1. Ni-for-Al substitution at the Σ5 (310)[001] symmetric tilt grain boundary in RuAl of CsCl type, one solute per 0.84 nm² of GB, occupying the Al site that is most compressed: r²SCAN (remark: not checked against measurements) ΔE_seg from a substitutional site in bulk RuAl (negative = attractive) 0.12 eV
2. Ru substituting for Al at the coincidence interface of RuAl(110) with Ta-terminated WC-type TaN(0001), one antisite atom per 1.51 nm², matched at 6:10 surface cells, rotated by 24.7°, TaN strained by 1.6% and -0.5%: r²SCAN (remark: not checked against measurements; an idealized interface, with no sites tried inside the TaN) lowest segregation energy, referenced to a substitutional site in bulk RuAl (negative values favour segregation) -0.75 eV
3. Co_Al substitutional defect at the coincidence-site interface of RuAl(110) and TiN(111) with Ti termination of TiN, solute coverage 1 atom per 1.64 nm², 13:21 coincidence cell, 11.3° rotation, TiN strained 1.7% and -1.2%: RPBE (remark: not checked against measurements; an idealized interface, with no sites tried inside the TiN) lowest segregation energy, referenced to a substitutional site in bulk RuAl (negative values favour segregation) -0.43 eV